Task: estimate the r2SCAN+D3(BJ) result for a 2D sheet of SiSe₂ (P-4m2) (3 layers thick).
Answer: ionization energy 5.1 eV

Task: estimate the HSE06+D3(BJ) result for a sheet of Zr4Se3Te5 (Pm) (1 layer) (remark: doubtful).
Answer: ionization energy 5.1 eV

Task: estimate the PBEsol result for the (100) face of K₂NaTiOF₅ (I4mm) (5.9 Å slab).
Answer: ionization energy 6.7 eV

Q: What does HSE06 give for the (110) face of Ag₄SbSe₄ (C2/m) (7.4 Å slab)?
A: The ionization energy is 5.8 eV.

Task: estimate the TASK result for a 2D sheet of CaCdI₄ (C2/m) (1 monolayer).
Answer: ionization energy 7.1 eV

Task: estimate the N12 result for the (010) face of Sc₂Te₃ (C2/c) (18.3 Å slab).
Answer: ionization energy 4.5 eV

Q: What does r²SCAN give for the (100) face of ordered Ge₀.₈Si₀.₂ (C2/m) (d_slab = 11.5 Å, hydrogen termination)?
A: The ionization energy is 4.7 eV.

Q: What does vdW-DF-C09 give for the (110) face of In₃NP₂ (Cmc2₁) (7.7 Å slab)?
A: The ionization energy is 5.3 eV.

Q: What does HISS give for a sheet of Sn4GeS4Se6 (Cm) (2 layers)?
A: The ionization energy is 6.9 eV.

Q: What does HISS give for a 2D sheet of In₃Ga₃SeTe₅ (Cm) (2 layers thick) (remark: doubtful)?
A: The ionization energy is 5.6 eV.

Task: estimate the r2SCAN+rVV10 result for the (11-20) face of MgLa₂NbO₆ (R-3) (11.4 Å slab).
Answer: ionization energy 3.5 eV

Task: estimate the HSE06 result for the (110) surface of half-Heusler HfPtPb (F-43m) (4.5 Å film).
Answer: ionization energy 4.0 eV

Task: estimate the r2SCAN+D4 result for the (010) face of ordered Mg₀.₂Cd₀.₈Se (Cm) (4.3 Å slab).
Answer: ionization energy 6.1 eV

Task: estimate the r²SCAN result for the (11-20) surface of CdHgZn3Te5 (R3m) (6.6 Å film).
Answer: ionization energy 5.4 eV

Task: estimate the rVV10 result for the (010) surface of SnGe4Te5 (Cm) (4.2 Å film).
Answer: ionization energy 4.4 eV

Q: What does HISS give for the (100) face of ordered ZnS₀.₄Se₀.₂Te₀.₄ (I-4m2) (6.1 Å slab)?
A: The ionization energy is 5.8 eV.

Q: What does rVV10 give for a sheet of WMoS3Se (Pmn21) (3 layers) (remark: doubtful)?
A: The ionization energy is 5.8 eV.

Q: What does HSE06 give for a (11-20) surface slab of PbTe (about 11 Å thick, with mercury in place of the outermost lead)?
A: The ionization energy is 5.1 eV.

Q: What does MGGAC give for the (11-20) face of delafossite ScAgO₂ (4.8 Å slab)?
A: The ionization energy is 4.9 eV.

Task: estimate the LDA result for the (010) face of Cs₂CaCd₂S₄ (C2/m) (4.2 Å slab).
Answer: ionization energy 4.6 eV

Task: estimate the r2SCAN+rVV10 result for the (110) face of Cs₂Ni₃S₄ (Fmmm) (5.0 Å slab) (remark: doubtful: the cells may differ in a second way, such as a distortion that only some of them made, so their differences needn't come from the stated change).
Answer: ionization energy 3.0 eV

Task: estimate the HISS+SOC result for a (001) surface slab of Sr₂NF (about 13 Å thick, with hydrogen in place of the outermost fluorine).
Answer: ionization energy 3.2 eV

Q: What does r2SCAN+rVV10 give for a 2D sheet of AsSe₂ (C2/m) (3 layers thick)?
A: The ionization energy is 5.2 eV.

Task: estimate the PBEsol result for the (100) face of Ni₅O₈ (C2/m) (4.5 Å slab) (remark: not the ground state).
Answer: ionization energy 5.8 eV